non-crystalline Ni50W17Ta8B25 was studied in r²SCAN (remark: a learned potential made the glass), where its mass density (ρ) equals 11.9 g/cm^3.